First-principles data

PBEsol gives GaPd₂MgSr [#119] a volume per atom of 20.4 Å³/atom.